Simulation summary

At the PBE+D3(BJ) level, Pt$_{3}$SSe$_{5}$ [R3] (+3% equibiaxial strain in (0001)) (remark: doubtful) shows a DOS near E$_{F}$ (about ±0.2 eV) of 0.218 states/eV per atom.
According to r2SCAN, BInSb$_{2}$ [P-4m2] (-1% equibiaxial strain in (001)) has a DOS near E$_{F}$ (about ±0.2 eV) of 0.080 states/eV per atom, a strain energy E$_{s}$ of 1.703 meV per atom and an average in-plane stress (σ$_{xx}$ + σ$_{yy}$)/2 (tensile > 0) of -1.009 GPa.
According to PBEsol, CoFeNiPt [Pmmm] (-1.6% equibiaxial strain in (010)) has a DOS near E$_{F}$ (about ±0.2 eV) of 0.712 states/eV per atom, an average v$_{F}$ of 3.799 10⁵ m/s, a spin polarization ratio near the Fermi energy of -37.82 %, a largest single-site spin moment (m$_{max}$) of 2.835 μ_B, a strain energy E$_{s}$ of 5.821 meV per atom and an average in-plane stress (σ$_{xx}$ + σ$_{yy}$)/2 (tensile > 0) of -4.931 GPa.
According to PBE, A15 AuZr$_{3}$ (-2% equibiaxial strain in (110)) has a DOS near E$_{F}$ (about ±0.2 eV) of 1.068 states/eV per atom, a strain energy E$_{s}$ of 10.15 meV per atom and an average in-plane stress (σ$_{xx}$ + σ$_{yy}$)/2 (tensile > 0) of -4.105 GPa.
At the vdW-DF-cx level, NbS$_{2}$Se$_{2}$Ta [P3m1] shows a DOS near E$_{F}$ (about ±0.2 eV) of 0.854 states/eV per atom.
At the PBEsol level, O$_{6}$RuTiV$_{2}$ [R3] (+1% biaxial strain in (0001), no Poisson relaxation) shows a DOS near E$_{F}$ (about ±0.2 eV) of 0.485 states/eV per atom, a spin polarization ratio near the Fermi energy of 81.95 %, a largest single-site spin moment (m$_{max}$) of 1.675 μ_B, a strain energy E$_{s}$ of 2.613 meV per atom and an average in-plane stress (σ$_{xx}$ + σ$_{yy}$)/2 (tensile > 0) of 4.621 GPa.
According to LDA, C16 Zr2Ni [I4/mcm] (-4.5% uniaxial strain along [100]) has a DOS near E$_{F}$ (about ±0.2 eV) of 1.074 states/eV per atom.
At the PBE level, rhombohedral BiFeO$_{3}$ (-3% equibiaxial strain in (10-10)) (remark: not the ground state) shows a DOS near E$_{F}$ (about ±0.2 eV) of 0.634 states/eV per atom, a spin polarization ratio near the Fermi energy of -53.94 %, a largest single-site spin moment (m$_{max}$) of 3.123 μ_B, a strain energy E$_{s}$ of 9.442 meV per atom and an average in-plane stress (σ$_{xx}$ + σ$_{yy}$)/2 (tensile > 0) of -3.850 GPa. In experiments on unstrained BiFeO3 (perovskite, R3c), the ordered moment is 3.7 μB (for Fe, neutron diffraction).